DFT results

Compound	Case	Functional	Remark	Result
Ge(111), with one H on each top Ge atom	etch step (*Ge)3GeBr + HCl(g) → (*Ge)2GeBrCl + *GeH (HCl breaking the Ge-Ge back bond), 1.25 nm² cell	r2SCAN+rVV10	-	ZPE correction to the activation energy from the adsorbed state -0.07 eV; ΔZPE‡ (separated reactants → TS) -0.03 eV; ZPVE correction to the adsorption energy before reaction 0.04 eV; zero-point vibrational energy correction to the reaction energy, separated reactants to product 0.05 eV
α-cristobalite SiO₂(101) with a single-silanol surface concentration of 4.9 × 10¹⁴ cm⁻²	reaction O-Al(iBu)2* + H → O-Al(iBu)* + isobutane (ligand's removal by a hydrogen atom; following O-H* + Al(iBu)3 → O-Al(iBu)2* + isobutane; the grafted Al is bonded to one O and one OH of the surface), cell area 1.63 nm²	r2SCAN+rVV10	-	ZPE correction to the activation energy relative to the adsorbed state 0.12 eV; zero-point vibrational energy (ZPVE) correction to the transition state energy with respect to the isolated reactants 0.13 eV; ΔE_ZPE of reaction, separated products minus separated reactants 0.30 eV
(0001) surface of β-Si₃N₄ covered by 6.0 NH₂ and 6.0 NH per nm²	reaction N-H* + SiHCl3 → N-SiHCl2* + HCl (first ligand exchange), 1.50 nm² supercell	r2SCAN+rVV10	-	ZPE correction to the activation barrier, relative to the adsorbed state -0.08 eV; change in zero-point energy on adsorption, before reaction 0.02 eV
pristine anatase TiO₂(001)	etch step *TiF3 + HF(g) → *TiF3-F + H (on 1 OH) (HF splitting its H-F bond; once the site has reacted with 3 HF), 1.28 nm² supercell	r2SCAN+rVV10	the surface is metastable, as it has a lower form	ZPE correction to the activation energy from the adsorbed state 0.00 eV; ΔZPE‡ (separated reactants → TS) 0.08 eV; ZPVE correction to the adsorption energy before reaction 0.08 eV; zero-point vibrational energy correction to the reaction energy, separated reactants to product 0.12 eV
hydroxylated monoclinic HfO2(-111), with 2.3 terminal OH and 2.3 bridging OH per nm²	reaction O-GaMe2* + H2O → O-GaMe(OH)* + CH4 (co-reactant's ligand exchange; following O-H* + GaMe3 → O-GaMe2* + CH4; the grafted Ga is bonded to one O and one OH of the surface), 1.31 nm² cell	r2SCAN+rVV10	-	ZPE correction to the activation energy relative to the adsorbed state -0.11 eV; zero-point vibrational energy (ZPVE) correction to the transition state energy with respect to the isolated reactants 0.01 eV; ZPE contribution to the adsorption energy of the intact reactant 0.12 eV; ΔE_ZPE of reaction, separated products minus separated reactants 0.07 eV